PBEsol predicts that TiRh2Ge2 (space group I4/mmm) (+2% biaxial strain in the (001) plane) has a near-Fermi-level density of states (DOS, window half-width ≈ 0.2 eV) of 0.638 states/eV per atom, an E(ε) − E(0) of 9.796 meV atom⁻¹ and a mean in-plane stress σ_∥ (positive = tensile) of 4.795 GPa. PBEsol predicts that tetragonal potassium platinum arsenide KPt2As2 (space group #139) has a near-Fermi-level density of states (DOS, window half-width ≈ 0.2 eV) of 0.488 states/eV per atom, a directionally averaged bare plasma frequency of 5.020 eV, an ab-plane unscreened plasma frequency of 6.027 eV, a c-axis Drude plasma frequency of 1.713 eV, a direction-averaged ρλ of 13.23 10⁻¹⁶ Ω m² and an ab-plane ρ × λ of 9.192 10⁻¹⁶ Ω m². PBEsol gives tetragonal ZnLaSn intermetallic (space group #139) (in the MgLaSn lattice) (remark: doubtful: the average over energy may be far from the value at the Fermi level itself, and can even change the other way) a near-Fermi-level density of states (DOS, window half-width ≈ 0.2 eV) of 0.453 states/eV per atom. BEEF-vdW predicts that monoclinic cobalt silver telluride CoAgTe4 (space group #10) (at 0.5 GPa) has a near-Fermi-level density of states (DOS, window half-width ≈ 0.2 eV) of 0.590 states/eV per atom.